First-principles data

formula & space group & case & method & result \\
\hline
SrPmAl$_3$O$_7$ & Cmm2, orthorhombic & - & DFT-r2SCAN & Al–O nearest-neighbor distance 1.72 angstrom; Pm–O nearest-neighbor distance 2.33 angstrom; Sr–O nearest-neighbor distance 2.54 angstrom \\
Na3LaNp2Te6 & C2/m & 237Np Mössbauer spectrum & r2SCAN+rVV10 & Np IS vs. NpAl$_2$ 24 mm/s \\
LaMg$_3$Sn$_2$ & C2/m, monoclinic & - & DFT-r2SCAN & shear modulus of elasticity 18.5 GPa; tensile modulus 49.4 GPa; negative ratio of transverse to axial strain 0.34; mass per unit volume 4.77 g/cc; hydrostatic bulk modulus 49.6 GPa; universal anisotropy 1.9 \\
K2BaSb2O7 & I4/mmm & - & DFT-r2SCAN & m*$_{DOS}$ (electrons) 0.43 mₑ; effective DOS N$_c$ (T = 300 K) 7.2e+18 cm⁻³; energy separation to the next conduction band 2.47 eV; effective mass of holes 3.8 mₑ; m$_h$* (DOS) 4.6 mₑ; effective density of states in the valence band at 300 K 2.5e+20 cm⁻³ \\
Mg4Zn3 & R-3 & - & DFT-r2SCAN & position of the reflectivity dip 610 nm; reflectivity at the dip wavelength 79 % \\
C$_8$H$_{10}$N$_4$O$_5$ & P-1, triclinic & - & r2SCAN+rVV10 & average electron effective mass 5.30 mₑ \\
HfRhPdAl & F-43m, cubic & - & DFT-r2SCAN & optical absorption per unit volume of a small spherical particle in water between 400 and 700 nm 16 μm²/μm³; optical absorption per unit volume of a small spherical particle in water between 700 and 1350 nm 8.3 μm²/μm³ \\
GaRhSe$_3$ & Pnma, orthorhombic & - & r2SCAN+rVV10 & ΔE$_f$ -0.60 eV/atom \\